{"formula": "HfSb2", "sg": "I4/mcm", "case": "(101)-oriented surface, 4.5 Å slab", "xc": "optPBE-vdW", "remark": "doubtful: it includes the strain energy of another functional's geometry", "surface energy per unit area [J m⁻²]": 1.0}
{"formula": "HfZr3S6", "sg": "C2/m", "case": "(010) surface, 16.0 Å film", "xc": "GGA-PBEsol", "surface energy per unit area [J m⁻²]": 0.8}
{"formula": "ordered Ga0.5Al0.5Cl2", "sg": "P2_1/c", "case": "(001)-oriented surface, 4.7 Å slab", "xc": "r²SCAN", "surface energy per unit area [J m⁻²]": 0.0}
{"formula": "ordered Cs0.5Rb0.5BiS2", "sg": "C2", "case": "(100)-oriented surface, 15.7 Å slab", "xc": "LDA", "remark": "doubtful: it includes the strain energy of another functional's geometry", "surface energy per unit area [J m⁻²]": 0.2}
{"formula": "AgCu2AuSn2", "sg": "Cmcm", "case": "(010) surface, 12.6 Å film", "xc": "HSE", "remark": "doubtful: it includes the strain energy of another functional's geometry", "surface energy per unit area [J m⁻²]": 0.6}
{"formula": "CoNi4Cu5", "sg": "C2/m", "case": "(110)-oriented surface, 10.1 Å slab", "xc": "PET-OMat-S (machine-learned potential)", "surface energy per unit area [J m⁻²]": 2.1}
{"formula": "VW2", "sg": "I4/mmm", "case": "(001)-oriented surface, 9.2 Å slab", "xc": "PET-OMat-S (machine-learned potential)", "surface energy per unit area [J m⁻²]": 3.9}
{"formula": "Ca2AgGaN", "sg": "P21/m", "case": "(010) surface, 7.2 Å film", "xc": "GGA-PBEsol", "surface energy per unit area [J m⁻²]": 1.0}
{"formula": "Rh2Sn3", "sg": "P63/mmc", "case": "(11-20) surface, 4.2 Å film", "xc": "PET-MAD-S 1.6 (machine-learned potential)", "surface energy per unit area [J m⁻²]": 1.1}
{"formula": "AlSiP3", "sg": "Pnma", "case": "(100)-oriented surface, 5.9 Å slab", "xc": "GGA-PBEsol", "remark": "doubtful: the cells may differ in a second way, such as a distortion that only some of them made, so their differences needn't come from the stated change", "surface energy per unit area [J m⁻²]": 0.6}
{"formula": "orthorhombic YFeO3", "sg": "Pnma", "case": "(100)-oriented surface, 11.1 Å slab", "xc": "HSE", "remark": "doubtful: it includes the strain energy of another functional's geometry", "surface energy per unit area [J m⁻²]": 0.7}
{"formula": "ZrF4", "sg": "P2_1/c", "case": "(001)-oriented surface, 3.8 Å slab", "xc": "r²SCAN", "surface energy per unit area [J m⁻²]": 0.6}
{"formula": "Ca2AsI", "sg": "R-3m", "case": "(11-20)-oriented surface, 4.3 Å slab", "xc": "AM05", "remark": "doubtful: it includes the strain energy of another functional's geometry", "surface energy per unit area [J m⁻²]": 0.6}
{"formula": "TiV2", "sg": "P6_3/mmc", "case": "(10-10)-oriented surface, 13.0 Å slab", "xc": "r²SCAN", "surface energy per unit area [J m⁻²]": 2.1}
{"formula": "Pt2NiAg", "sg": "R-3m", "case": "(11-20)-oriented surface, 8.2 Å slab", "xc": "r²SCAN+rVV10", "remark": "doubtful: it includes the strain energy of another functional's geometry", "surface energy per unit area [J m⁻²]": 2.2}
{"formula": "NbPdSi", "sg": "Pnma", "case": "(010)-oriented surface, 5.6 Å slab", "xc": "HSE", "remark": "doubtful: it includes the strain energy of another functional's geometry", "surface energy per unit area [J m⁻²]": 2.5}